compound & space group & functional & result \\
\hline
tetragonal V3Ge & P4/mmm & r²SCAN & ⟨V_Bader⟩(V) 11.9 Å3; ⟨V_Bader⟩(Ge) 18.1 Å3 \\
Sc5TaIr6 & Immm & r²SCAN & ⟨V_Bader⟩(Sc) 9.5 Å3; ⟨V_Bader⟩(Ta) 12.4 Å3; ⟨V_Bader⟩(Ir) 23.2 Å3 \\
tetragonal InSe & I4/mmm & r²SCAN & ⟨V_Bader⟩(In) 20.9 Å3; ⟨V_Bader⟩(Se) 29.2 Å3 \\
rhombohedral Pr2Zn17 & R-3m & r²SCAN & ⟨V_Bader⟩(Pr) 21.0 Å3; ⟨V_Bader⟩(Zn) 15.4 Å3 \\
orthorhombic Tl2CdBr4 & Pbam & r2SCAN+rVV10 & ⟨V_Bader⟩(Tl) 32.2 Å3; ⟨V_Bader⟩(Cd) 17.3 Å3; ⟨V_Bader⟩(Br) 34.7 Å3 \\
Ba6Pd2Ag & P-31m & r²SCAN & ⟨V_Bader⟩(Ba) 45.3 Å3; ⟨V_Bader⟩(Pd) 46.3 Å3; ⟨V_Bader⟩(Ag) 58.9 Å3 \\
orthorhombic ZrRuAl & Pnma & r²SCAN & ⟨V_Bader⟩(Zr) 14.2 Å3; ⟨V_Bader⟩(Ru) 28.2 Å3; ⟨V_Bader⟩(Al) 8.7 Å3 \\
rhombohedral VSeS & R-3m & r2SCAN+rVV10 & ⟨V_Bader⟩(V) 9.1 Å3; ⟨V_Bader⟩(Se) 26.0 Å3; ⟨V_Bader⟩(S) 22.7 Å3 \\
Lu3GaSe2 & Immm & r²SCAN & ⟨V_Bader⟩(Lu) 15.6 Å3; ⟨V_Bader⟩(Ga) 31.3 Å3; ⟨V_Bader⟩(Se) 29.6 Å3 \\
tetragonal SrAu2Zn9 & I41/amd & r²SCAN & ⟨V_Bader⟩(Sr) 18.8 Å3; ⟨V_Bader⟩(Au) 22.5 Å3; ⟨V_Bader⟩(Zn) 15.2 Å3 \\
tetragonal Mn2Rh5SiB2 & P4/mbm & r²SCAN & ⟨V_Bader⟩(Mn) 10.6 Å3; ⟨V_Bader⟩(Rh) 15.4 Å3; ⟨V_Bader⟩(Si) 10.3 Å3; ⟨V_Bader⟩(B) 6.9 Å3 \\
Li5Rh3O8 & P-1 & r²SCAN & ⟨V_Bader⟩(Li) 3.0 Å3; ⟨V_Bader⟩(Rh) 10.9 Å3; ⟨V_Bader⟩(O) 12.2 Å3 \\
rhombohedral Mg2Pd4GaSn & R-3m & r²SCAN & ⟨V_Bader⟩(Mg) 5.4 Å3; ⟨V_Bader⟩(Pd) 20.7 Å3; ⟨V_Bader⟩(Ga) 13.8 Å3; ⟨V_Bader⟩(Sn) 19.1 Å3 \\
orthorhombic Cd3TeSe2 & Fdd2 & r2SCAN+rVV10 & ⟨V_Bader⟩(Cd) 22.9 Å3; ⟨V_Bader⟩(Te) 43.2 Å3; ⟨V_Bader⟩(Se) 34.9 Å3 \\
RbLi2InBr6 & R-3 & r2SCAN+rVV10 & ⟨V_Bader⟩(Rb) 28.9 Å3; ⟨V_Bader⟩(Li) 3.9 Å3; ⟨V_Bader⟩(In) 15.0 Å3; ⟨V_Bader⟩(Br) 38.3 Å3 \\
monoclinic Ca4IrSn & C2/c & r²SCAN & ⟨V_Bader⟩(Ca) 17.7 Å3; ⟨V_Bader⟩(Ir) 40.8 Å3; ⟨V_Bader⟩(Sn) 66.6 Å3 \\
monoclinic AlNSeBr3 & P21/c & r2SCAN+rVV10 & ⟨V_Bader⟩(Al) 4.9 Å3; ⟨V_Bader⟩(N) 15.1 Å3; ⟨V_Bader⟩(Se) 23.3 Å3; ⟨V_Bader⟩(Br) 40.4 Å3 \\
orthorhombic Fr2LiAlBi2 & Ibam & r2SCAN+rVV10 & ⟨V_Bader⟩(Fr) 46.2 Å3; ⟨V_Bader⟩(Li) 4.6 Å3; ⟨V_Bader⟩(Al) 13.9 Å3; ⟨V_Bader⟩(Bi) 56.1 Å3 \\
monoclinic Sr2CoRuO6 & C2/m & r2SCAN+U & ⟨V_Bader⟩(Sr) 15.4 Å3; ⟨V_Bader⟩(Co) 7.4 Å3; ⟨V_Bader⟩(Ru) 9.5 Å3; ⟨V_Bader⟩(O) 12.0 Å3 \\
CrRhPt2 & P4/mmm & r²SCAN & ⟨V_Bader⟩(Cr) 9.4 Å3; ⟨V_Bader⟩(Rh) 14.4 Å3; ⟨V_Bader⟩(Pt) 16.7 Å3 \\
cubic La2AgZn6 & Fm-3m & r²SCAN & ⟨V_Bader⟩(La) 23.7 Å3; ⟨V_Bader⟩(Ag) 22.4 Å3; ⟨V_Bader⟩(Zn) 19.1 Å3 \\
monoclinic Pd3PtGe & C2/m & r²SCAN & ⟨V_Bader⟩(Pd) 15.6 Å3; ⟨V_Bader⟩(Pt) 17.3 Å3; ⟨V_Bader⟩(Ge) 11.7 Å3 \\
monoclinic CsSrCuBr4 & P21/m & r2SCAN+rVV10 & ⟨V_Bader⟩(Cs) 38.8 Å3; ⟨V_Bader⟩(Sr) 19.6 Å3; ⟨V_Bader⟩(Cu) 14.8 Å3; ⟨V_Bader⟩(Br) 37.8 Å3 \\
orthorhombic ZrTi2 & Cmcm & r²SCAN & ⟨V_Bader⟩(Zr) 22.2 Å3; ⟨V_Bader⟩(Ti) 18.0 Å3 \\
hexagonal LaAu5 & P6/mmm & r²SCAN & ⟨V_Bader⟩(La) 22.4 Å3; ⟨V_Bader⟩(Au) 20.8 Å3 \\
orthorhombic BaAuAl2 & Cmcm & r²SCAN & ⟨V_Bader⟩(Ba) 29.4 Å3; ⟨V_Bader⟩(Au) 37.5 Å3; ⟨V_Bader⟩(Al) 17.3 Å3 \\
PaCuP2 & I4/mmm & r²SCAN & ⟨V_Bader⟩(Pa) 18.8 Å3; ⟨V_Bader⟩(Cu) 11.8 Å3; ⟨V_Bader⟩(P) 18.5 Å3 \\
cubic MgFe4P12 & Im-3 & r²SCAN & ⟨V_Bader⟩(Mg) 6.2 Å3; ⟨V_Bader⟩(Fe) 10.1 Å3; ⟨V_Bader⟩(P) 15.6 Å3 \\
hexagonal Sc3RhIn2Al3 & P-62m & r²SCAN & ⟨V_Bader⟩(Sc) 12.3 Å3; ⟨V_Bader⟩(Rh) 33.4 Å3; ⟨V_Bader⟩(In) 33.3 Å3; ⟨V_Bader⟩(Al) 12.6 Å3 \\
Nb(S2)(P2S6) & Cmce & r2SCAN+rVV10 & ⟨V_Bader⟩(Nb) 12.1 Å3; ⟨V_Bader⟩(P) 10.2 Å3; ⟨V_Bader⟩(S) 28.0 Å3 \\
orthorhombic YPdSi2 & Pnma & r²SCAN & ⟨V_Bader⟩(Y) 15.2 Å3; ⟨V_Bader⟩(Pd) 19.9 Å3; ⟨V_Bader⟩(Si) 17.8 Å3 \\
tetragonal Cs2RbSn2Br7 & I4/mmm & r2SCAN+rVV10 & ⟨V_Bader⟩(Cs) 41.8 Å3; ⟨V_Bader⟩(Rb) 34.2 Å3; ⟨V_Bader⟩(Sn) 21.8 Å3; ⟨V_Bader⟩(Br) 43.1 Å3 \\